formula; symmetry; system; method; remark; isotropic ²⁹Si hyperfine coupling a [MHz]; axial ²⁹Si hyperfine coupling b (A∥ = a + 2b) [MHz]
3C-SiC; F-43m; complex of hydrogen at an interstitial site and a silicon vacancy, 3C polytype, charge -1, spin 1, about C3v symmetry, nucleus: Si with 4 C at 1.83 to 1.91 Å, 1.83 Å from the atom with the most spin, mean of 3 alike; PBEsol on HSE06 geometries; the isotropic part lacks core polarization; 9.72; 0.01
low quartz (SiO₂); -; niobium dopant on a silicon site, charge -1, spin 1, about C2 symmetry, nucleus: Si with 4 O at 1.58 to 1.63 Å, 3.17 Å from the atom with the most spin, mean of 2 alike; DD-PBE0 on HSE06 geometries; the isotropic part lacks core polarization; -10.5; -0.87
beta-Si3N4; P63/m; P on Si's site next to P on Si's site, charge +1, spin 1/2, about C1 symmetry, nucleus: Si with 4 N at 1.72 to 1.73 Å, 2.89 Å from the atom with the most spin; PBEsol on HSE06 geometries; "this charge is never the stable one; the isotropic part lacks core polarization"; -79.2; -4.96
diamond cubic Si; Fd-3m; complex of a silicon interstitial and a substitutional boron dopant, charge 0, spin 1/2, about Cs symmetry, nucleus: Si with 4 Si at 2.34 to 2.35 Å, 3.48 Å from the atom with the most spin, mean of 2 alike; r2SCAN on HSE06 geometries; "this charge is never the stable one; the isotropic part lacks core polarization"; -26.6; -3.11